First-principles data

formula & space group & system & method & remark & result \\
\hline
Ca7CuPt2O12 & C2 & - & r²SCAN and HSE06 & - & maximum TSM electromechanical coupling k² 1.0 %; largest effective e$_{31}$ of a substrate-clamped film 0.15 C/m2; (e$_{31}$,f²/ε)_max 0.17 GPa \\
LaTaO$_{4}$ (lanthanum tantalate) & C2/c, monoclinic & - & r2SCAN & - & theoretical bandgap 4.64 eV \\
Ba5SnS6 & C2/m & - & r²SCAN and r²SCAN+rVV10 & has imaginary modes & optical permittivity ε$_{opt}$ 5.29; refr. index 2.30; optical birefringence 0.007; R (below E$_{g}$) 0.155; electronic polarizability 52.7 Å³ per formula unit; highest longitudinal-optic (LO) polar mode frequency 260 cm^-1 \\
ErAgS$_{2}$ & I4$_{1}$md, tetragonal & - & r2SCAN & - & shortest Er–S bond length 2.69 Å; shortest Ag–S bond length 2.70 Å \\
SrCaZnP$_{2}$ & Cmc2$_{1}$, orthorhombic & - & r2SCAN & - & electron polaron coupling constant α 0.991; e⁻ polaron binding energy 34 meV; electron polaron mass 0.66 m_0; α$_{h}$ 0.882; E$_{bind}$ of the hole polaron 30 meV; polaron mass for holes 0.47 m_0 \\
Mo(PO4)F & C2/m & - & r²SCAN+U and HSE06 & - & optical permittivity ε$_{opt}$ 3.35; ionic part of the relative permittivity 4.88; refr. index 1.83; optical birefringence 0.223; R (below E$_{g}$) 0.086; electronic polarizability 9.62 Å³ per formula unit \\
NaYO$_{2}$ (sodium yttrium oxide) & C2/c, monoclinic & at a temperature of 300 K & r2SCAN & - & grain-interior phonon thermal conductivity parallel to a at 100 nm grain size 3.8 W/m-K; κ$_{L}$ ∥ b (within one 100 nm grain) 3.7 W/m-K; intragrain lattice thermal conductivity along c for a grain size of 100 nm 4.5 W/m-K \\
NiPdF$_{6}$ & R$\bar{3}$, rhombohedral & at a temperature of 300 K & r²SCAN+U & - & grain-interior phonon thermal conductivity parallel to a at 100 nm grain size 7.6 W/m-K; κ$_{L}$ ∥ b (within one 100 nm grain) 7.6 W/m-K; intragrain lattice thermal conductivity along c for a grain size of 100 nm 11 W/m-K \\